{"compound": "NbSi3C4", "space_group": "P3m1", "method": "r2SCAN+SOC", "density of states N(E) averaged over approximately EF ± 0.2 eV [states/eV per atom]": 0.296}
{"compound": "LaZr2CoIr", "space_group": "Cmcm", "method": "BLYP", "density of states N(E) averaged over approximately EF ± 0.2 eV [states/eV per atom]": 0.747}
{"compound": "FrNiH", "space_group": "Cmcm", "system": "on the lattice of FrPdH", "method": "r2SCAN+rVV10", "density of states N(E) averaged over approximately EF ± 0.2 eV [states/eV per atom]": 0.442}
{"compound": "Zr5Nb3", "space_group": "P4/mmm", "method": "DFT-HSE06", "density of states N(E) averaged over approximately EF ± 0.2 eV [states/eV per atom]": 1.451}
{"compound": "Sr2AuAl", "space_group": "R3m", "system": "on the lattice of Sr2PdAl", "method": "DFT-HSE06", "density of states N(E) averaged over approximately EF ± 0.2 eV [states/eV per atom]": 0.757, "mean magnitude of the group velocity on the Fermi surface [10⁵ m/s]": 4.150}
{"compound": "In4NSb3", "space_group": "P3m1", "method": "DFT-HSE06", "density of states N(E) averaged over approximately EF ± 0.2 eV [states/eV per atom]": 0.126}
{"compound": "dititanium nitride", "space_group": "R-3m", "system": "on the lattice of Hf2N", "method": "BLYP", "density of states N(E) averaged over approximately EF ± 0.2 eV [states/eV per atom]": 1.068, "mean magnitude of the group velocity on the Fermi surface [10⁵ m/s]": 2.364}
{"compound": "MoPt", "space_group": "Pmma", "system": "+1.2% shear strain between [010] and [001]", "method": "DFT-HSE06", "density of states N(E) averaged over approximately EF ± 0.2 eV [states/eV per atom]": 0.401, "mean magnitude of the group velocity on the Fermi surface [10⁵ m/s]": 5.769, "strain energy per atom [meV atom⁻¹]": 0.985, "τ [GPa]": 1.750}
{"compound": "ordered Mg0.6Hg0.4O", "space_group": "I4/mmm", "method": "DFT-r2SCAN", "density of states N(E) averaged over approximately EF ± 0.2 eV [states/eV per atom]": 0.088}
{"compound": "Zr2P2O", "space_group": "C2/m", "method": "DFT-r2SCAN", "density of states N(E) averaged over approximately EF ± 0.2 eV [states/eV per atom]": 0.147}
{"compound": "CoPt2Cu", "space_group": "P4/mmm", "method": "SCAN", "density of states N(E) averaged over approximately EF ± 0.2 eV [states/eV per atom]": 0.626, "mean magnitude of the group velocity on the Fermi surface [10⁵ m/s]": 5.133, "spin polarisation of the electronic states near the Fermi level [%]": -43.34, "largest local magnetic moment (spin contribution) [μB]": 2.234}
{"compound": "CaSc2Te3", "space_group": "P-3m1", "system": "on the lattice of CaY2Te3", "method": "DFT-r2SCAN", "density of states N(E) averaged over approximately EF ± 0.2 eV [states/eV per atom]": 0.508, "isotropically averaged Drude plasma energy [eV]": 2.546, "intraband plasma energy for polarisation parallel to the basal plane [eV]": 3.048, "Drude plasma energy ħω_p along the c axis [eV]": 0.933, "direction-averaged resistivity scaling figure of merit (ρ0λ) [10⁻¹⁶ Ω m²]": 31.65, "basal-plane ρλ [10⁻¹⁶ Ω m²]": 22.04}
{"compound": "ZrMo3N2", "space_group": "Amm2", "method": "DFT-r2SCAN", "density of states N(E) averaged over approximately EF ± 0.2 eV [states/eV per atom]": 0.591}
{"compound": "ZrPt8", "space_group": "I4/mmm", "method": "rev-vdW-DF2", "density of states N(E) averaged over approximately EF ± 0.2 eV [states/eV per atom]": 0.932}
{"compound": "ordered RuGa0.5Al0.5", "space_group": "Fm-3m", "method": "DFT (LDA)", "density of states N(E) averaged over approximately EF ± 0.2 eV [states/eV per atom]": 0.797, "mean magnitude of the group velocity on the Fermi surface [10⁵ m/s]": 5.215}
{"compound": "ordered Sn0.25Ge0.75", "space_group": "P3m1", "system": "-3% uniaxial strain along [11-20]", "method": "r2SCAN-L", "density of states N(E) averaged over approximately EF ± 0.2 eV [states/eV per atom]": 0.067, "strain energy per atom [meV atom⁻¹]": 8.483, "stress along the uniaxial loading direction (positive for tension) [GPa]": -3.157}